- chalcopyrite magnesium silicon arsenide: TASK theoretical excess of the least direct gap over the band gap in TASK 0.00 eV
- silver zirconium fluoride Ag3ZrF7 (Cm): TASK theoretical excess of the least direct gap over the band gap in TASK 0.03 eV
- CaFe2O4-type strontium yttrium oxide: TASK theoretical excess of the least direct gap over the band gap in TASK 0.00 eV
- SiAsS (P-1): TASK theoretical excess of the least direct gap over the band gap in TASK 0.71 eV